Simulation summary

crystal	symmetry	case	functional	remark	result
ordered Mg0.5Cd0.5Te	No. 26	Co_{Mg}, at the allowed chemical potentials that minimize its formation energy	r²SCAN+rVV10 with HSE06 band edges	-	formation energy with Fermi level at valence band top (charge +2) 1.09 eV; formation energy with Fermi level at valence band top (charge +1) 0.57 eV; formation energy with Fermi level at valence band top (charge 0) 0.54 eV; formation energy with Fermi level at valence band top (charge -1) 2.42 eV
Cd2GeP4	No. 62	S_{P}, Wyckoff 4c, x = 0.1, y = 0.25, z = 0.96, in the chemical potential limit that most favors the defect	r²SCAN with HSE06 band edges	further charges may be stable	formation energy with Fermi level at valence band top (charge +1) 0.08 eV; formation energy with Fermi level at valence band top (charge -1) 2.50 eV
CaAgScS3 (calcium silver scandium sulfide)	No. 11	Ho_{Ca}, at the allowed chemical potentials that minimize its formation energy	r²SCAN with HSE06 band edges	-	formation energy with Fermi level at valence band top (charge +1) -0.34 eV; formation energy with Fermi level at valence band top (charge 0) 1.20 eV
KSc2F7	Cmmm	interstitial Sc, in the growth that favours it most	r²SCAN with HSE06 band edges	further charges may be stable	formation energy with Fermi level at valence band top (charge +3) -17.96 eV; formation energy with Fermi level at valence band top (charge +2) -11.98 eV; formation energy with Fermi level at valence band top (charge +1) -4.56 eV
stannite copper cadmium germanium selenide	No. 121	Cu_{Ge}, at the allowed chemical potentials that minimize its formation energy	r²SCAN with HSE06 band edges	further charges may be stable	formation energy with Fermi level at valence band top (charge -1) 1.83 eV; formation energy with Fermi level at valence band top (charge -2) 2.87 eV; formation energy with Fermi level at valence band top (charge -3) 4.40 eV
larnite (dicalcium silicate)	-	P_{Si}, at the allowed chemical potentials that minimize its formation energy	r²SCAN with HSE06 band edges	further charges may be stable	formation energy with Fermi level at valence band top (charge +1) -3.56 eV; formation energy with Fermi level at valence band top (charge -1) 6.43 eV
Mg3Te2Se	No. 9	Li_{Mg}, at (0, 0.07, 0) on Wyckoff site 4a, growth optimized to form this defect	r²SCAN+rVV10 with HSE06 band edges	further charges may be stable	formation energy with Fermi level at valence band top (charge 0) 1.02 eV; formation energy with Fermi level at valence band top (charge -1) 1.90 eV
bismuth selenite (Bi2(SeO3)3)	No. 14	Mg_{Bi}, Wyckoff site 4e at 0.33, 0.13, 0.69, growth conditions giving the lowest defect formation energy	r²SCAN with HSE06 band edges	-	formation energy with Fermi level at valence band top (charge -1) 3.01 eV
Cu2HfTe2Se	No. 12	F_{Te}, 4i site at (0.42, 0, 0.63), under the growth conditions most favorable for the defect	r²SCAN with HSE06 band edges	-	formation energy with Fermi level at valence band top (charge +1) 1.48 eV; formation energy with Fermi level at valence band top (charge 0) 2.30 eV
BaCuScS3 (barium copper scandium sulfide)	No. 63	F_{S}, Wyckoff 4c, x = 0, y = 0.94, z = 0.25, in the chemical potential limit that most favors the defect	r²SCAN with HSE06 band edges	-	formation energy with Fermi level at valence band top (charge +1) 0.33 eV; formation energy with Fermi level at valence band top (charge 0) 2.07 eV
Ag2BiSbS4	Imma	Bi vacancy, in the growth that favours it most	r²SCAN with HSE06 band edges	By its imaginary polar vibration the perfect crystal would distort at 0 K, and these numbers are for the undistorted form	formation energy with Fermi level at valence band top (charge +1) 0.97 eV; formation energy with Fermi level at valence band top (charge 0) 0.41 eV; formation energy with Fermi level at valence band top (charge -1) 0.41 eV; formation energy with Fermi level at valence band top (charge -2) 0.42 eV; formation energy with Fermi level at valence band top (charge -3) 0.42 eV
Zn3BeTe4 (zinc beryllium telluride)	No. 121	Be_{Zn}, Wyckoff position 4d (0, 0.5, 0.25), growth conditions most favorable for the defect	r²SCAN+rVV10 with HSE06 band edges	-	formation energy with Fermi level at valence band top (charge 0) 0.04 eV